Simulation summary

DFT (PBEsol) run on monoclinic Pt₇Cu₅(010) in #12, film thickness 12.1 Å finished: work function = 5.11 eV
DFT (PBEsol) run on tetragonal RbK₂H₂F in #139 finished: elastic Debye temperature = 272.1 K
r2SCAN meta-GGA run on rhombohedral AlNbC₂(112̄0) in #166, film thickness 9.3 Å finished: surface energy = 2.81 J/m²
SevenNet-0 (machine-learned potential) run on monoclinic Li₃SbNi₂O₆(010) in #12, film thickness 8.9 Å finished: surface energy = 1.02 J/m²
rMS-RPBEl run on trigonal Co₂AgCu₂ in #156, zinc dopant on a cobalt site (site 4 of 4), 25% Zn doping finished: density of states within about 0.4 eV of the Fermi level = 0.506 states/eV per atom, spin polarisation near the Fermi level = -39.82 %, net spin moment of the cell = 5.214 μB, largest spin moment on one atom = 1.829 μB
DFT (PBEsol) run on tetragonal Li₃MgAl₄ in #115, cadmium dopant on a lithium site (14-fold site), 1 in every 12 substituted (remark: doubtful: the cells may differ in a second way, such as a distortion that only some of them made, so their differences needn't come from the stated change) finished: mean distance from the doped site to its 14 nearest neighbours = 3.016 Å
DFT (PBEsol) run on tetragonal MoNi₂Cu in #123 finished: volume = 11.8 Å³ per atom
MS-B86bl run on rhombohedral In₈As₇Sb in #146, nitrogen dopant on an arsenic site (site 2 of 3), 1 in every 14 substituted (remark: doubtful: it includes the strain energy of another functional's geometry) finished: substitution energy = 1.77 eV
DFT-LDA run on ScAgTe2 in P-421m (remark: doubtful: it includes the strain energy of another functional's geometry) finished: formation energy = -0.79 eV per atom
r²SCAN+rVV10+SOC run on tetragonal TiWRu₃Co₃ in #115, magnesium dopant on a titanium site, 1 in every 4 substituted finished: substitution energy = 2.28 eV
DFT (PBEsol) run on rhombohedral MnIr₂Al₄(0001) in #166, film thickness 6.7 Å (remark: doubtful) finished: net magnetic moment = 0.44 μB per atom
HSE06 hybrid DFT run on Co2PtNi8 in C2/m finished: calculated band gap = 0.00 eV
DFT (PBEsol) run on hcp Fe in P63/mmc, Ru substituting for Fe, 1 in 36 (remark: doubtful) finished: density of states within about 0.4 eV of the Fermi level = 1.232 states/eV per atom
DFT-LDA run on orthorhombic Mg₃V₂O₈ in #64, platinum dopant on a magnesium site (site 1 of 2), 1 in every 6 substituted finished: calculated widest gap near the Fermi level = 1.394 eV, calculated gap between filled and empty levels = 0.064 eV [measured: undoped Mg3V2O8 (Cmce): optical gap 3.85 eV (fundamental absorption boundary, optical absorption)]
DFT-LDA run on cubic Ti₂FeIr(110) in #225, film thickness 4.3 Å finished: work function = 4.06 eV
r2SCAN meta-GGA run on orthorhombic YbNi₂As₂ in #69 finished: shear modulus (Hill average) = 47.39 GPa, Young's modulus (Hill average) = 124.0 GPa, Poisson's ratio (Hill average) = 0.308, longitudinal speed of sound in a polycrystal = 4.308 km/s, transverse speed of sound in a polycrystal = 2.269 km/s, elastic Debye temperature = 300.5 K
r²SCAN+D3(BJ) run on orthorhombic Ti₂Al(010) in #62, film thickness 9.0 Å finished: density of states within about 0.2 eV of the Fermi level = 1.125 states/eV per atom
HSE06@PBE run on cubic NaH(001) in #225, film thickness 11.9 Å finished: calculated smallest direct gap = 4.875 eV
PET-OMAD-S (machine-learned potential) run on orthorhombic CdHg₂Zn₂Se₅ in #44 (remark: without LO-TO splitting) finished: highest zone-center phonon frequency = 212 cm⁻¹
rVV10 run on hexagonal TeAsCl in #186, nanosheet, layer number N = 1 finished: mean electron effective mass = 0.16 electron masses
HISS+SOC run on MgScCu2Ga2 in P-3m1 finished: calculated band gap = 0.00 eV
PET-OMat-S (machine-learned potential) run on monoclinic CoPd₂ in #12 (remark: without LO-TO splitting) finished: highest zone-center phonon frequency = 246 cm⁻¹
HISS run on tetragonal SrYSe₂F(100) in #129, film thickness 6.1 Å finished: calculated smallest direct gap = 0.473 eV
DFT (PBEsol) run on tetragonal K₂OsO₂Cl₄(101) in #139, film thickness 10.8 Å finished: ionization potential = 5.93 eV
EV93 run on rhombohedral CdInAsS in #160 finished: calculated band gap = 0.71 eV
DFT (PBEsol) run on cubic InSnBi in #216 (remark: without LO-TO splitting) finished: highest zone-center phonon frequency = 94 cm⁻¹
EAM (force field) run on monoclinic CuAg₄Au₃Al in #8 finished: shear modulus (Hill average) = 36.29 GPa, Young's modulus (Hill average) = 99.82 GPa, highest zone-centre vibration of the computed cell = 241.3 cm⁻¹, energy of mixing from Ag4Au4Al and Cu4Ag4Al in the Cm structure = -16.99 meV/atom, Poisson's ratio (Hill average) = 0.376, longitudinal speed of sound in a polycrystal = 3.803 km/s
DFT (PBEsol) run on D88 Ti₅Si₃, sodium dopant on a silicon site, 1 in every 12 substituted finished: density of states within about 0.4 eV of the Fermi level = 0.816 states/eV per atom
DFT (PBEsol) run on tetragonal In₄GaAs₄N in #87 finished: density of states within about 0.4 eV of the Fermi level = 0.395 states/eV per atom
HISS run on tetragonal Ca₂ZnGa₇ in #115 finished: density of states within about 0.4 eV of the Fermi level = 0.175 states/eV per atom
r2SCAN meta-GGA run on orthorhombic Ga₄AlSb₅ in #22, silicon dopant on an antimony site (site 3 of 3), 1 in every 15 substituted finished: lattice constant a = 3.151 Å, lattice constant b = 7.632 Å, lattice constant c = 38.28 Å, mean distance from the doped site to its 6 nearest neighbours = 2.713 Å, change in volume per atom = -1.932 %
r²SCAN+D3(BJ) run on Mg2CdZn3S6 in Cm, Cl substituting for S (next to 2 Cd and 2 Zn), 1 in 12 finished: substitution energy = 1.61 eV